Q: What does r2SCAN give for Cu2ZnSiTe2Se2 in C2?
A: The atomic volume is 23.8 A^3/atom.